Calculated properties

Ti2TaAl5 (space group Pmmm) by MACE-MPA-0 (machine-learned potential) => bulk modulus 135 GPa
wolframite indium orthoniobate by HSEsol+SOC => calculated band gap 4.74 eV
K2LuAlO4 (space group P2/m) by MACE-MPA-0+D3(BJ) (machine-learned potential) (remark: without LO-TO splitting) => ω_max(Γ) 577 cm^-1
La3YO6 (space group Cm) by PBEsol => volume per atom 15.3 A^3/atom
rhombohedral ZnCN2 (zinc carbodiimide) (space group #166) by PBEsol => static dielectric constant 16.3
pyrite-type platinum dinitride, -1.5% [001] uniaxial strain by r2SCAN => volume per atom 9.2 A^3/atom
rhombohedral AlGa3Zn2O8 (space group #166), under biaxial strain of +3% in the (0001) plane by PBEsol => calculated band gap 2.42 eV
tetragonal AlGaIn2Sb4 (space group #115) by PET-OMAD-S (machine-learned potential) => bulk modulus 44 GPa